Crystal, Space group, System, Theory, Remark, Result
orthorhombic beryllium aluminum oxide, Pnma, (210) surface plane, r²SCAN, -, surface energy per unit area 2.2 J/m^2
Y5Zn2Bi, I4/mcm, -, r²SCAN, -, formation energy E_f of the most favorable swap defect between two different elements 0.95 eV
CsHf2I9, P2/c, Nb on Hf's site, the study of a defect in HSE06 (on r²SCAN+rVV10's structures), -, HSE06 defect acceptor level above the VBM 1.91 eV; HSE06 energy separation between the deepest defect level and the nearest band edge 0.95 eV; HSE06 dopant donor ionization energy EC − ED 2.02 eV
Sr2Hf3S8, C2/m, -, HSE06, -, calculated energy gap 2.6 eV
monoclinic Ba(IO₃)₂·H₂O, C2/c, (201̄) surface plane, band alignment in G0W0 (on r²SCAN's bands), -, ionisation energy of the most stable surface (G₀W₀) 8.64 eV; G0W0 electron affinity of the most stable surface 2.36 eV
tetragonal Cu₂PS₄, I4̄2m, -, r²SCAN, -, heat of formation -0.3 eV atom⁻¹
tetragonal AlRuSc, I4mm, -, "r²SCAN, for its lowest face", -, surface formation energy per unit area 1.41 J/m^2; Φ 3.29 eV
NiFe8Ga7Te8O48, C2, -, HSE06, the magnetic order is undecided, net magnetization 0.1 Bohr magnetons per atom
CsCl-type FeV, -, (110) surface plane, r²SCAN, -, "molecular N₂ adsorption energy (DFT, r2SCAN) -1.51 eV"
triclinic In₂O₁₃Te₅, P1̄, -, r²SCAN+rVV10, -, net magnetization 0.0 Bohr magnetons per atom
α-ditantalum carbide, P3̄m1, (011̄1) surface plane, r²SCAN, "on (01−11), with the saddle 0.18 eV below the gas", "Ea(H₂(g) dissociative adsorption, r2SCAN) 0 eV"
PdTe4, Pmna, (010) surface, r²SCAN+rVV10, -, E_vac − EF 5.0 eV